- HfFePd₆ (space group P6₃/mmc), Co_Pd (site 2 of 2), 1 in 24: r2SCAN+rVV10 (remark: doubtful: it includes the strain energy of another functional's geometry) substitution energy E_sub 0.98 eV
- Au₅AgZn₄ (space group P4/mmm), Mg_Zn (8-fold site), 1 in 16: PET-OMat-S (machine-learned potential) substitution energy E_sub -0.81 eV
- rock-salt SnSe (space group Fm-3m), W substituting for Sn, 1 in 16: AM05 (remark: doubtful: it includes the strain energy of another functional's geometry) substitution energy E_sub 3.49 eV
- Ga₇AlP₆As₂ (space group Cmm2), Te_As, 1 in 4: SevenNet-l3i5+D3(BJ) (machine-learned potential) substitution energy E_sub 0.27 eV
- Sn₃PtSSe₇ (space group P1), Cl_Se (site 7 of 7), 1 in 14: LDA (remark: doubtful: it includes the strain energy of another functional's geometry) substitution energy E_sub -0.96 eV
- 2H-MoS2 (space group P63/mmc), Zn substituting for Mo, 1 in 18: rVV10 substitution energy E_sub 4.94 eV
- akimotoite (magnesium metasilicate) (space group R-3), Au_Si, 1 in 8: GGA-PBEsol (remark: doubtful: two programs disagree under PBEsol) substitution energy E_sub 10.10 eV
- Sr₂SnO₄ (strontium orthostannate) (space group P4₂/ncm), As_O (site 3 of 3), 1 in 16: PBEsol+D3(BJ) (remark: doubtful: it includes the strain energy of another functional's geometry) substitution energy E_sub 6.06 eV